| formula | case | functional | remark | F-H bond length within the adsorbate [Å] |
|---|---|---|---|---|
| HF adsorbate on Al-terminated γ-TiAl (110) | - | rev-vdW-DF2 | some starts fell apart, so it may be short-lived | 0.95 |
| HF adsorbed on Rh(111) | - | rev-vdW-DF2 | - | 0.95 |
| HF adsorbed on Ni-terminated δ-Ni2Si(100) (axes b < a < c) | - | rev-vdW-DF2 | - | 0.96 |
| HF on the (321) surface of molybdenum precovered with 10.8 fluorine atoms per nm² | in-plane cell area 1.11 nm² | rev-vdW-DF2 | - | 0.94 |
| HF adsorbed on the Si-terminated C54 TiSi2(111) surface | - | rev-vdW-DF2 | - | 0.95 |